Calculated properties

cinnabar (HgS) (space group P3_221, no. 154), Li-for-Hg substitution (Li_Hg); r2SCAN+rVV10 with HSE06 band edges (remark: further charges may be stable); (0/+1) thermodynamic transition level above the valence band edge 0.40 eV; donor ionization energy (0/+1) 1.81 eV; acceptor ionization energy (−1/0) 0.41 eV; (−1/0) thermodynamic transition level below the conduction band edge 1.80 eV
NaCdAs (space group Pnma, no. 62), H interstitial (H_i); HSE06 hybrid DFT; (0/+1) thermodynamic transition level above the valence band edge 0.23 eV; donor ionization energy (0/+1) 0.00 eV